Computed values

According to GGA-PBEsol, ScBiS2 in C2/c has a mean Bi–neighbor distance (2 nearest neighbors) of 2.757 angstrom.